## PdNiCu2 in R-3m, (11-20) surface, 6.5 Å film
HSEsol results
density of states within about 0.2 eV of the Fermi level: 0.228 states/eV per atom
spin polarisation near the Fermi level: -7.13 %
largest spin moment on one atom: 1.094 μB

## Mn3Cu4Ge2, (10-10) film, about 12 Å thick (on the ordered crystal's own axes), with Ni for the outermost Cu
HSE06 results
density of states within about 0.2 eV of the Fermi level: 0.325 states/eV per atom
spin polarisation near the Fermi level: -22.31 %
largest spin moment on one atom: 4.152 μB